{"formula": "Sb diffusion in bulk fcc Cu", "xc": "RPBE", "remark": "the same calculation in r2SCAN missed its lab check", "activation energy including any defect formation [eV]": 1.41}